DFT results

r²SCAN predicts that Ga3Sc5Y [P63/mcm, No. 193] has a shear modulus of 43.8 GPa, a Young's modulus of 109 GPa, a Poisson ratio of 0.25, a density of 4.54 g/cm³, a hydrostatic bulk modulus of 71.6 GPa and a universal anisotropy index of 0.43. r²SCAN gives Ca3Al3TaSi2O14 [P321] a shear modulus of 51.4 GPa, a Young's modulus of 134 GPa, a Poisson ratio of 0.30, a density of 4.02 g/cm³, a hydrostatic bulk modulus of 112 GPa and a universal anisotropy index of 0.16. Experimentally, it has a density of 4.04 g/cm³ (langasite type, single crystal, 298 K). r2SCAN+rVV10 predicts that In2BiSe4 [Imma, No. 74] has a shear modulus of 9.0 GPa, a Young's modulus of 25.6 GPa, a Poisson ratio of 0.42, a density of 6.14 g/cm³, a hydrostatic bulk modulus of 53.2 GPa and a universal anisotropy index of 0.41. r²SCAN predicts that GaRhCoTa [F-43m, No. 216] has a shear modulus of 80.7 GPa, a Young's modulus of 216 GPa, a Poisson ratio of 0.34, a density of 12.1 g/cm³, a hydrostatic bulk modulus of 220 GPa and a universal anisotropy index of 1.6. r²SCAN predicts that Mg3In12Sn [P4/mmm] has a shear modulus of 6.5 GPa, a Young's modulus of 18.6 GPa, a Poisson ratio of 0.43, a density of 6.54 g/cm³, a hydrostatic bulk modulus of 44.8 GPa and a universal anisotropy index of 0.55. r2SCAN+rVV10 gives Sn2In3AgSe8 [R3m, No. 160] a shear modulus of 7.4 GPa, a Young's modulus of 21.2 GPa, a Poisson ratio of 0.43, a density of 5.81 g/cm³, a hydrostatic bulk modulus of 52.6 GPa and a universal anisotropy index of 5.6. r²SCAN predicts that AuMg11Y [C2/m, No. 12] has a shear modulus of 32.9 GPa, a Young's modulus of 80.1 GPa, a Poisson ratio of 0.22, a density of 3.16 g/cm³, a hydrostatic bulk modulus of 47.2 GPa and a universal anisotropy index of 0.19. r²SCAN predicts that Ni4TiHf2As4 [Pm, No. 6] has a shear modulus of 70.2 GPa, a Young's modulus of 182 GPa, a Poisson ratio of 0.30, a density of 9.21 g/cm³, a hydrostatic bulk modulus of 150 GPa and a universal anisotropy index of 0.08. r2SCAN+rVV10 gives Bi2Sb2S3 [R-3m, No. 166] a shear modulus of 20.5 GPa, a Young's modulus of 51.5 GPa, a Poisson ratio of 0.26, a density of 6.48 g/cm³, a hydrostatic bulk modulus of 28.7 GPa and a universal anisotropy index of 3.1. r²SCAN predicts that PuCuKS3 [Cmcm, No. 63] has a shear modulus of 18.2 GPa, a Young's modulus of 46.6 GPa, a Poisson ratio of 0.28, a density of 5.16 g/cm³, a hydrostatic bulk modulus of 31.3 GPa and a universal anisotropy index of 3.7. r²SCAN predicts that Nb3Ta4 [R-3m, No. 166] has a shear modulus of 52.9 GPa, a Young's modulus of 145 GPa, a Poisson ratio of 0.37, a density of 13.2 g/cm³, a hydrostatic bulk modulus of 191 GPa and a universal anisotropy index of 0.05. r²SCAN gives Ir2HfSc [I4/mmm, No. 139] a shear modulus of 79.5 GPa, a Young's modulus of 211 GPa, a Poisson ratio of 0.33, a density of 14.9 g/cm³, a hydrostatic bulk modulus of 202 GPa and a universal anisotropy index of 0.17. r²SCAN gives Sc3Pd2Zn7 [R-3m] a shear modulus of 41.3 GPa, a Young's modulus of 109 GPa, a Poisson ratio of 0.33, a density of 6.85 g/cm³, a hydrostatic bulk modulus of 104 GPa and a universal anisotropy index of 0.17. r²SCAN gives Li2KAs [Pmmn, No. 59] a shear modulus of 14.2 GPa, a Young's modulus of 35.0 GPa, a Poisson ratio of 0.23, a density of 2.28 g/cm³, a hydrostatic bulk modulus of 21.1 GPa and a universal anisotropy index of 2.6. r²SCAN gives Sn3Pt2Sr3 [Cmcm, No. 63] a shear modulus of 24.3 GPa, a Young's modulus of 63.4 GPa, a Poisson ratio of 0.31, a density of 7.67 g/cm³, a hydrostatic bulk modulus of 53.2 GPa and a universal anisotropy index of 0.28. r2SCAN+U predicts that Mo3YBa4O12 [Immm, No. 71] has a shear modulus of 88.7 GPa, a Young's modulus of 224 GPa, a Poisson ratio of 0.26, a density of 6.51 g/cm³, a hydrostatic bulk modulus of 157 GPa and a universal anisotropy index of 0.23.